First-principles data

We ran TASK on a near-interfacial O_i defect in the SiO2-on-4H-SiC(1-100) structure (0.1 Å into the amorphous SiO2 from interface 2, bonded to 1 C + 2 Si at charge +2, bonded to 2 Si at charge -2) (remark: one site in one model; its rebonding leaves an atom further out short of a bond; its depth differs with its charge; the same calculation in HSE06 missed its lab check) and found that its (0/-2) charge transition level above the VBM of 4H-SiC is 1.89 eV.